DFT results

Crystal  Space group  Method  Remark  Result
triclinic Gd3NCl6  No. 2  r2SCAN+rVV10  the magnetic order is undecided  net moment 0.70 μB/atom
NaBaP  P-62m  hybrid DFT (HSE06)  -  theoretical least direct gap 1.55 eV; density 3.74 g/cm³; energy above competing phases -76 meV/atom